V2IBr5 (P1) | r²SCAN+U+rVV10 | electron effective mass at 3° from the b axis 23 mₑ
KTlSO4 (P21/m) | r²SCAN | me* at 17° from [101] 0.71 mₑ | me* at 3° from [10−1] 1.0 mₑ | me* along b 1.9 mₑ
Li2Cu3(SeO3)2(SeO4)2 (C2/c) | r²SCAN | electron eff. mass (3° off the (100) normal) 18 mₑ | me* along b 24 mₑ
KTlTcCl6 (potassium thallium technetium chloride) (P-31c) | r²SCAN+rVV10 | me* (∥ ab) 10 mₑ | electron mass parallel to the c-axis 45 mₑ
MnCO3 (Pnma) | r²SCAN+U | electron mass parallel to the c-axis 1.4 mₑ | electron effective mass along the a axis 1.4 mₑ | me* along b 4.4 mₑ
Cs2RbSrBr5 (cesium rubidium strontium bromide) (Immm) | r²SCAN+rVV10 | electron effective mass along the a axis 0.41 mₑ | electron mass parallel to the c-axis 0.45 mₑ | me* along b 0.46 mₑ
intermetallic Ca2Pb (Pnma) | r²SCAN | me* along b 0.16 mₑ | electron mass parallel to the c-axis 0.55 mₑ | electron effective mass along the a axis 0.72 mₑ
BaMnSbF (P4/nmm) | r²SCAN+rVV10 | me* (∥ ab) 1.8 mₑ | electron mass parallel to the c-axis 3.0 mₑ
BiSCl (Pnma) | r²SCAN+rVV10 | me* along b 0.30 mₑ | electron effective mass along the a axis 0.97 mₑ | electron mass parallel to the c-axis 1.6 mₑ
Sr2Pa2O5Se2 (I4/mmm) | r²SCAN | me* (∥ ab) 8.4 mₑ
SrThS3 (strontium thorium sulfide) (Pnma) | r²SCAN+rVV10 | electron mass parallel to the c-axis 0.90 mₑ | me* along b 1.0 mₑ | electron effective mass along the a axis 2.1 mₑ
Na2MnCr2Se6 (C2/m) | r²SCAN | me* at 7° from [101] 0.76 mₑ | conduction-band effective mass along the [10−1] axis 1.3 mₑ | me* along b 1.6 mₑ
C11H17CdCl2N3 (P-1) | r²SCAN+rVV10 | electron effective mass along the a axis 5.5 mₑ
Zn3MnO4 (zinc manganese oxide) (I-42m) | r²SCAN+U | me* (∥ ab) 0.22 mₑ | electron mass parallel to the c-axis 0.23 mₑ
CsRbGa2Cl8 (cesium rubidium gallium chloride) (R-3) | r²SCAN+rVV10 | me* (∥ ab) 0.56 mₑ | electron mass parallel to the c-axis 0.71 mₑ
SrPaO2N (I4/mcm) | r²SCAN | me* (∥ ab) 5.0 mₑ | electron mass parallel to the c-axis 14 mₑ